| crystal | space group | case | functional | remark | substitution energy [eV] |
|---|---|---|---|---|---|
| cubic Si$_3$As$_4$ | P$\bar{4}$3m | P$_{\mathrm{As}}$ center, 1 out of 16 | TPSS | doubtful: it includes the strain energy of another functional's geometry | -0.16 |